CsClF2 in R-3m, S_Cl center, 1 out of 8; MACE-MPA-0 (machine-learned potential); substitution energy 0.4 eV